First-principles data

When Ca on Al's site next to Sc on Al's site in wurtzite AlN [P63mc] (charge +1, spin 1, about Cs symmetry, nucleus: Al with 4 N at 1.85 to 1.91 Å, 1.91 Å from the atom with the most spin, mean of 2 alike) is calculated with DD-PBE0 on HSE06 geometries (remark: the isotropic part lacks core polarization), the isotropic ²⁷Al hyperfine coupling a is -13.9 MHz and the axial ²⁷Al hyperfine coupling b (A∥ = a + 2b) is 0.38 MHz.